DFT results

formula, symmetry, functional, result
La2MgFe2, Cmmm, r2SCAN meta-GGA, average spin moment per Fe atom including induced moments 2.04 Bohr magnetons
Zn2NiSeO6, C2/c, r2SCAN+U, average spin moment per Ni atom including induced moments 2 Bohr magnetons
K2NaFeF6, Fm-3m, r2SCAN+U, average spin moment per Fe atom including induced moments 5 Bohr magnetons
GdCrBr6, C2, r2SCAN+U+rVV10, average spin moment per Gd atom including induced moments 7 Bohr magnetons; average spin moment per Cr atom including induced moments 3 Bohr magnetons